V3Zn3N [Fd-3m] was studied in r2SCAN meta-GGA, where its wavelength (dip in reflectance) equals 600 nm and its reflectance (dip in reflectance) equals 47 %.
Within r2SCAN meta-GGA, ErMgSn [I4/mmm] is found to have a wavelength (dip in reflectance) of 670 nm and a reflectance (dip in reflectance) of 43 %.
Within r2SCAN meta-GGA, Nb₃Te₂ [P2₁/m] is found to have a wavelength (dip in reflectance) of 410 nm and a reflectance (dip in reflectance) of 45 %.
MgZrNi4 [F-43m] was studied in r2SCAN meta-GGA, where its wavelength (dip in reflectance) equals 490 nm and its reflectance (dip in reflectance) equals 46 %.
Within r2SCAN meta-GGA, CaLaPt2As2 [P-3m1] is found to have a wavelength (dip in reflectance) of 460 nm and a reflectance (dip in reflectance) of 31 %.
Within r2SCAN meta-GGA, Ba₂AuSi [Cmcm] is found to have a wavelength (dip in reflectance) of 600 nm and a reflectance (dip in reflectance) of 34 %.
Nb₂VFe₃ [P6₃/mmc] was studied in r2SCAN meta-GGA, where its wavelength (dip in reflectance) equals 440 nm and its reflectance (dip in reflectance) equals 54 %.
Mg₃WIr₄ [P4/mmm] was studied in r2SCAN meta-GGA, where its wavelength (dip in reflectance) equals 610 nm and its reflectance (dip in reflectance) equals 50 %.
La₆Sn₂NF [Fm3̄m] was studied in r2SCAN+rVV10, where its wavelength (dip in reflectance) equals 460 nm and its reflectance (dip in reflectance) equals 42 %.
Rb₂Hg₇ [P3̄m1] was studied in r2SCAN meta-GGA, where its wavelength (dip in reflectance) equals 650 nm and its reflectance (dip in reflectance) equals 26 %.
Within r2SCAN meta-GGA, Sc₃P₂Te [P6₃/mmc] is found to have a wavelength (dip in reflectance) of 620 nm and a reflectance (dip in reflectance) of 31 %.
Within r2SCAN meta-GGA, CoBe₅ [F4̄3m] is found to have a wavelength (dip in reflectance) of 440 nm and a reflectance (dip in reflectance) of 42 %.
Sc5SeS5 [C2/m] was studied in r2SCAN meta-GGA, where its wavelength (dip in reflectance) equals 560 nm and its reflectance (dip in reflectance) equals 6 %.
fluorite-type FeSi₂ was studied in r2SCAN meta-GGA, where its wavelength (dip in reflectance) equals 440 nm and its reflectance (dip in reflectance) equals 24 %.
ZrNiZnAl [F4̄3m] was studied in r2SCAN meta-GGA, where its wavelength (dip in reflectance) equals 530 nm and its reflectance (dip in reflectance) equals 40 %.
Within r2SCAN meta-GGA, CrMnNi₂ [I4̄m2] is found to have a wavelength (dip in reflectance) of 720 nm and a reflectance (dip in reflectance) of 55 %.